Calculated properties

When Ca5Sr3As4 (space group C2) is calculated with DFT-r2SCAN, the enthalpy of formation is -1.1 eV atom⁻¹.

We ran r2SCAN+rVV10 on Sc3Si (space group P63/mmc) and found that its enthalpy of formation is -0.4 eV atom⁻¹.